Computed values

Calculations on ion-pair production in the gas phase (e + SiCl(NH2)2 → Si(NH2)2⁺ + Cl⁻ + e) with CCSD(T)//ωB97X-D3(BJ) (remark: not checked against measurements) yield a thermochemical threshold E_th(0 K) of 7.44 eV.